Q: What does DFT (r2SCAN) give for trigonal NbCuF$_6$ (P-31c)?
A: The electron effective mass in the ab plane is 5.7 m0 and the electron effective mass along c is 11 m0.